First-principles data

surface-fluorinated (-111)-oriented monoclinic HfO2 (fluorine areal density 18.3 nm⁻²), N atom (bonded to 2 C and Zr, and to Hf of the surface) of intact adsorbed ZrCp(NMe2)3, 0.76 nm⁻² coverage; r2SCAN ΔSCF on r2SCAN+rVV10 geometries (remark: not checked against measurements; the surface is metastable, as it has a lower form; partly dissociated, with a bond stretched by over 18%; a bond of the surface opens); nitrogen 1s core-level binding-energy shift relative to gas-phase CpZr(NMe2)3 N bonded to 2 C and Zr, averaged over 3 atoms: 2.61 eV; initial-state part of the N 1s shift (relative to N bonded to 2 C and Zr in gaseous ZrCp(NMe2)3, a mean over 3 such atoms): 3.48 eV; final-state (screening) part of the N 1s shift (relative to N bonded to 2 C and Zr in gaseous ZrCp(NMe2)3, a mean over 3 such atoms): -0.87 eV